{"compound": "Ga4La3Pt4", "space_group": "C2/m, no. 12", "system": "substitutional Au on the Pt site (AuPt) (6-fold site), sublattice concentration 1/12", "method": "HISS", "density of states within about 0.4 eV of the Fermi level [states/eV per atom]": 0.392}
{"compound": "Br2La", "system": "substitutional Cl on the Br site (ClBr) in a sheet, sublattice concentration 1/24", "method": "DFT (PBEsol)", "work function [eV]": 4.04}